Within r2SCAN+rVV10, SrCa3Al2Ge2O12 (P-4m2) is found to have a transport spin polarization (negative if minority spins dominate) of -36 %, an rms group velocity of electrons at the Fermi energy of 2.56 10⁵ m/s, a minimum plasma frequency over all directions of 2.50 eV, a ρλ figure of merit of 20.3 10⁻¹⁶ Ω m², a ρλ figure of merit along the optimum axis of 20.3 10⁻¹⁶ Ω m² and a ρλ along the worst axis of 20.3 10⁻¹⁶ Ω m².